DFT results

TASK predicts that an O vacancy plus added NH near the interface between amorphous HfO$_2$ and the amorphous InGaZn$_4$O$_7$ beneath it (0.2 Å into the a-HfO$_2$ from interface 1) (remark: one site in one model; one charge is only metastable; the glass itself may hold the carrier; the passivant doesn't stay bonded at the defect; the defect moves or rebonds away from this site; a nearby site is lower; a lower state of another sort isn't counted; includes a wider rearrangement of the stack; the same calculation in HSE06 missed its lab check) has a thermodynamic charge-state transition energy (+5/+4) measured from the valence band top of amorphous InGaZn$_4$O$_7$ of 0.06 eV.